YAG (Y3Al5O12) (Ia-3d), Cu on Al's site, on the 16a site with 6 O neighbours at a mean 1.92 Å
functional: DFT-r2SCAN
remark: the spin is unsure
m_loc(Cu), q = 0, PAW-sphere projection: 1.01 μB
m_loc(Cu), q = -1, PAW-sphere projection: 0.71 μB